compound; system; method; remark; pre-reaction adsorption energy, negative when bound [eV]
hydroxylated m-HfO2(-111), OH_t = 2.3 nm⁻² and OH_br = 2.3 nm⁻² (t = terminal, br = bridging); reaction O-H* + HfBr4 → O-HfBr3* + HBr (first ligand exchange), lateral cell area of 1.31 nm²; RPBE//r2SCAN+rVV10; not checked against measurements; -0.17